transition-state theory on optB88-vdW//r2SCAN+rVV10 predicts that MoO2Cl2 adsorbed on a full inhibitor layer of butanethiol (bound by BuSH + OH* → C4H9S* + H2O; 3.1 per nm²) on amorphous Ta₂O₅ film surface with an areal OH density of 4.7/nm² (1.27 nm² surface unit cell) (remark: not checked against measurements; one patch of a glass that a learned potential made; the slab has a lower form; with estimated vibrations) has an Arrhenius desorption activation energy of the intact molecule at 400 °C of 0.90 eV, a log10 of the rate constant for non-dissociative desorption in s⁻¹ at 250 °C of 10.1 and a log10 of the rate constant for non-dissociative desorption in s⁻¹ at 400 °C of 12.1.
transition-state theory on optB88-vdW//r2SCAN+rVV10 predicts that RuO4 adsorbed on amorphous Al₂O₃ film surface with an areal OH density of 7.2/nm² (1.11 nm² surface unit cell) (remark: not checked against measurements; includes a surface proton's move; one patch of a glass that a learned potential made; the slab has a lower form) has an Arrhenius desorption activation energy of the intact molecule at 250 °C of 0.75 eV, a log10 of the rate constant for non-dissociative desorption in s⁻¹ at 150 °C of 7.0, a log10 of the rate constant for non-dissociative desorption in s⁻¹ at 250 °C of 8.7, a log10 of the rate constant for non-dissociative desorption in s⁻¹ at 350 °C of 9.8 and a log10 of the rate constant for non-dissociative desorption in s⁻¹ at 450 °C of 10.6.